Computed values

PBEsol on HSE06 geometries gives iron substituting for gallium in α-GaN (charge 0, spin 5/2, about C3v symmetry, nucleus: Ga with 4 N at 1.94 to 1.95 Å, 3.19 Å from the atom with the most spin, mean of 6 alike) (remark: the isotropic part lacks core polarization) a ⁶⁹Ga isotropic hyperfine coupling of 10.0 MHz and a ⁶⁹Ga anisotropic hyperfine parameter b (A∥ = a + 2b) of 1.18 MHz.